formula  space group  functional  low-frequency dielectric constant
B4 Ba1 Bi2 O10  P2_1/c, no. 14  DFT-r2SCAN  14.0
Ag1 Al4 Ga1 S8  P-42m, no. 111  DFT-r2SCAN  7.5
Au1 F6 Mg1  R-3, no. 148  r2SCAN and HSE06  5.1
sodium iron arsenide  P4/nmm, no. 129  r2SCAN and PBEsol+U  26.3
Ca1 Cr1 La1 O6 V1  Pc, no. 7  r2SCAN+U and HSE06  27.2
Cu2ZnSiSe2S2  C2  DFT-r2SCAN  9.8
Ga4 Se7 Sn1  Pc, no. 7  r2SCAN and r2SCAN+rVV10  14.8
monoclinic potassium lutetium tungstate  -  DFT-r2SCAN  13.0
C4H6CoO6  P2_1/c, no. 14  r2SCAN+U+rVV10 and HSE06  4.2
Cs2 Ge1 O13 P4  P-1, no. 2  DFT-r2SCAN  6.1
Cu4 Fe1 Ge2 S8 Zn1  Amm2, no. 38  r2SCAN and HSE06  8.8
SrSb2F12  P-1  r2SCAN and r2SCAN+rVV10  6.5
K2Ni(CO3)2·4H2O  P2_1/c, no. 14  r2SCAN+U+rVV10 and HSE06  5.5
Cu1 P1 S3  P4_2/mnm, no. 136  DFT-r2SCAN  8.4
NiCO4  P21  r2SCAN+U and HSE06  6.3
Na5P3O10  C2/c  DFT-r2SCAN  7.3